DFT results

Within HSE06 on r2SCAN geometries, a Zn atom (bonded to 4 O at 1.93 to 2.02 Å) in a-InGaZnO₄ (low density, 5.53 g/cc) (undefected host, quenched structure no. 6) (remark: such values missed their lab check; a learned potential made the glass) is found to have a ⁶⁷Zn C_Q of -27.6 MHz.